beta-CuSe by SCAN (remark: doubtful: it includes the strain energy of another functional's geometry) → energy per atom referenced to the P63/mmc structure -5.43 meV/atom
BN (space group P63/mmc, no. 194), starting prototype: NiAs by DFT-LDA → energy per atom referenced to the P63/mmc structure 1683 meV/atom
periclase (MgO) by DFT (PBEsol) → energy per atom referenced to the P63/mmc structure -67.31 meV/atom
Ti3Ga (space group I4/mmm, no. 139) by r2SCAN meta-GGA (remark: doubtful: it includes the strain energy of another functional's geometry) → energy per atom referenced to the P63/mmc structure 11.57 meV/atom
Cs2Se (space group P21/c, no. 14) by PBE+D3(BJ) → energy per atom referenced to the P63/mmc structure -40.09 meV/atom
BP (space group Fmm2, no. 42) by r²SCAN+rVV10 → energy per atom referenced to the P63/mmc structure 10.02 meV/atom
hcp Sn (space group P63/mmc, no. 194), relaxed from hcp by GFN1-xTB (tight binding) → energy per atom referenced to the P63/mmc structure -1222 meV/atom
CuSn3 (space group Pm-3m, no. 221) by DFT (PBEsol) (remark: doubtful) → energy per atom referenced to the P63/mmc structure 56.78 meV/atom
fluorite-type SnO2 by DFT (PBE) (remark: doubtful: it includes the strain energy of another functional's geometry) → energy per atom referenced to the P63/mmc structure -171.8 meV/atom
gamma-CuBr, initial space group I-4m2 by DFT-LDA → energy per atom referenced to the P63/mmc structure -52.53 meV/atom
δ′-NbN (space group P63/mmc), started as NiAs type by DFT-LDA (remark: doubtful: it includes the strain energy of another functional's geometry) → energy per atom referenced to the P63/mmc structure 138.9 meV/atom
PtSb (space group F-43m, no. 216) by DFT-LDA (remark: doubtful: it includes the strain energy of another functional's geometry) → energy per atom referenced to the P63/mmc structure 410.8 meV/atom